Computed values

formula	space group	case	functional	remark	result
Zr<sub>4</sub>GaSi	#97	Ga-site In (In<sub>Ga</sub>), 1 of 4 replaced	DFT-HSE06	-	density of states N(E) averaged over approximately E<sub>F</sub> ± 0.4 eV 0.622 states/eV per atom
Fe<sub>6</sub>Co<sub>2</sub>PdNi<sub>3</sub>	#10	Co-site Al (Al<sub>Co</sub>), 1 of 4 replaced	WC	-	density of states N(E) averaged over approximately E<sub>F</sub> ± 0.4 eV 0.875 states/eV per atom; spin polarization near the Fermi level -39.17 %; total spin moment m<sub>s</sub> of the cell 39.17 μB; max. atomic spin moment m<sub>s</sub> 2.598 μB
Zr<sub>3</sub>CuAl<sub>3</sub>Si<sub>2</sub>	#157	Al-site Pb (Pb<sub>Al</sub>), 1 of 9 replaced	HSEsol	-	density of states N(E) averaged over approximately E<sub>F</sub> ± 0.4 eV 0.302 states/eV per atom
ScMoCr<sub>4</sub>	#216	Cr-site Co (Co<sub>Cr</sub>), 6.25% Co doping	DFT-HSE06	-	density of states N(E) averaged over approximately E<sub>F</sub> ± 0.4 eV 0.535 states/eV per atom
FeCoSb<sub>4</sub>	#10	neutral Fe-on-Sb antisite defect (Fe<sub>Sb</sub>) (next to 2 Co and 1 Fe), 24-atom supercell	DFT-r2SCAN	-	density of states N(E) averaged over approximately E<sub>F</sub> ± 0.4 eV 0.448 states/eV per atom; spin polarization near the Fermi level -22.12 %; total spin moment m<sub>s</sub> of the cell 8.649 μB; max. atomic spin moment m<sub>s</sub> 3.184 μB
Sr2Mg5In3	P-4m2	-	DFT-HSE06	doubtful	density of states N(E) averaged over approximately E<sub>F</sub> ± 0.4 eV 0.436 states/eV per atom
MgWRh<sub>6</sub>	#123	-	DFT-PBEsol	-	density of states N(E) averaged over approximately E<sub>F</sub> ± 0.4 eV 0.847 states/eV per atom
La<sub>6</sub>PSb<sub>5</sub>	#12	La-site Y (Y<sub>La</sub>) (site 2 of 2), 1 of 18 replaced	DFT-PBEsol	-	density of states N(E) averaged over approximately E<sub>F</sub> ± 0.4 eV 0.231 states/eV per atom
Zr<sub>3</sub>AlCN	#164	Zr-site Sn (Sn<sub>Zr</sub>) (next to 3 C), 1 of 18 replaced	DFT-HSE06	-	density of states N(E) averaged over approximately E<sub>F</sub> ± 0.4 eV 0.311 states/eV per atom
CaMg<sub>8</sub>Y<sub>3</sub>	#156	-	r2SCAN+D3(BJ)-ATM	-	density of states N(E) averaged over approximately E<sub>F</sub> ± 0.4 eV 0.856 states/eV per atom
Hf<sub>2</sub>NbS<sub>3</sub>Te<sub>3</sub>	#156	Te-site Sb (Sb<sub>Te</sub>) (site 2 of 3), 1 of 12 replaced	HSE06+D3(BJ)	-	density of states N(E) averaged over approximately E<sub>F</sub> ± 0.4 eV 0.365 states/eV per atom
Sn<sub>2</sub>GeSi<sub>2</sub>	#12	Ge-site As (As<sub>Ge</sub>), 1 of 6 replaced	DFT-PBEsol	-	density of states N(E) averaged over approximately E<sub>F</sub> ± 0.4 eV 0.292 states/eV per atom